{"formula": "Ti3S5Te", "sg": "#157", "xc": "HSE06+D3(BJ)", "remark": "doubtful: it includes the strain energy of another functional's geometry", "formation energy from the elements [eV/atom]": -1.41}
{"formula": "TiHf2VO8", "sg": "#21", "case": "+2% (100) biaxial strain", "xc": "r²SCAN", "remark": "doubtful", "average DOS within approximately ±0.4 eV of the Fermi level [states/eV per atom]": 0.109, "strain-induced change in total energy [meV per atom]": 6.519}
{"formula": "BeSnSi2As4", "sg": "I-4", "xc": "GGA-PBEsol", "average DOS within approximately ±0.2 eV of the Fermi level [states/eV per atom]": 0.533}
{"formula": "Co2NiAl", "sg": "#225", "case": "under uniaxial strain of +1.6% in the [111] direction", "xc": "PBEsol+DMFT", "largest long-lived d-shell local moment in the paramagnetic state [μ_B]": 0.574, "largest instantaneous d-electron local moment [μ_B]": 1.472, "m*/m_band": 2.011}
{"formula": "Cu2SnGeO6", "sg": "#25", "xc": "rev-vdW-DF2", "average DOS within approximately ±0.2 eV of the Fermi level [states/eV per atom]": 0.467}
{"formula": "ordered Hf0.5Zr0.5O2", "sg": "#88", "case": "-1% (001) biaxial strain", "xc": "GGA-PBEsol", "cell volume per atom [A^3/atom]": 10.8}
{"formula": "CuPtNi2Al2", "sg": "#38", "case": "under uniaxial strain of +0.8% in the [001] direction", "xc": "r²SCAN+rVV10", "cell volume per atom [A^3/atom]": 12.4}
{"formula": "palladium(II) selenide", "sg": "#166", "xc": "optB88-vdW", "formation energy from the elements [eV/atom]": -0.16}